First-principles data

We ran r2SCAN meta-GGA on the (10-11) surface of MgHf2TiN4 (space group P-6m2) and found that its surface energy is 2.03 J/m².